Computed values

At the DFT (PBEsol) level, CCr2NTi2 [Imma, no. 74] shows a volume of 10.4 Å³ per atom. At the HISS+SOC level, Ta3In [P4/mmm] (+2.4% biaxial strain in the (100) plane, other dimensions held) shows a calculated band gap of 0.00 eV. At the DFT (PBEsol) level, InGaAl4P6 [P3m1] (-3% biaxial strain in the (0001) plane, other dimensions held) shows a lowest optical phonon at the zone centre (negative if imaginary) of 41.08 cm⁻¹, a mean electronic relative permittivity of 8.948, a long-wavelength refractive index (mean over directions) of 2.991 and a birefringence (extraordinary less ordinary index) of 0.052. At the DFT (PBEsol) level, AsGa3P2 [P3m1, no. 156] (biaxial ε∥ = -1.5%, (0001) plane) shows a lowest optical phonon at the zone centre (negative if imaginary) of 61.92 cm⁻¹, a mean lattice thermal conductivity at 300 K of 40.16 W/(m K), a lattice thermal conductivity across the c axis at 300 K of 43.69 W/(m K), a lattice thermal conductivity along the c axis at 300 K of 33.10 W/(m K) and a mean lattice thermal conductivity at 300 K with a single isotope of each element of 41.62 W/(m K). According to PET-OMAD-S (machine-learned potential), Ag3Al2Cu [P3m1, no. 156] has a lowest optical phonon at the zone centre (negative if imaginary) of 34.31 cm⁻¹. According to DFT (PBEsol), Ca2NiP [Amm2, no. 38] has a volume of 21.0 Å³ per atom. At the DFT-LDA level, V2Se [P4/nmm] shows a volume of 14.9 Å³ per atom. At the LDA+SOC level, O (oxygen) [Cmme, no. 67] shows a calculated band gap of 1.14 eV.